Simulation summary

OSG network (SiCOH) of composition Si22C22O33H66 with as many CH3 groups as silicon atoms, reaction Si-O + HF → Si-F + H-O of one molecule with one Si-O bond, reactant complex, for one Si–O bond (1.63 Å, Si–O–Si angle 132°) chosen for a low-lying TS, with 3 O and 1 C around the attacked Si and 2 Si around the leaving O | r2SCAN+rVV10 (remark: the glass is a bond-switching model) | distance between the attacked Si and the leaving O: 1.66 Å | r(Si_attacked–F_molecule): 3.44 Å | distance between the attacking molecule's fluorine and the transferring hydrogen: 0.96 Å | distance between the leaving-group oxygen and the transferring hydrogen: 1.66 Å
amorphous SiOCN containing 11 atomic percent hydrogen (modeled as Si40O40N18C10H14), reaction Si-O + HF → Si-F + H-O of one molecule with one Si-O bond, single site picked for low TS energy, d(Si–O) = 1.63 Å, attacked Si coordination 4 O, leaving O coordination 2 Si, ∠Si–O–Si = 144°, results for the product | r2SCAN+rVV10 (remark: the glass is a bond-switching model) | distance between the attacked Si and the leaving O: 2.85 Å | r(Si_attacked–F_molecule): 1.59 Å | distance between the attacking molecule's fluorine and the transferring hydrogen: 2.59 Å | distance between the leaving-group oxygen and the transferring hydrogen: 0.97 Å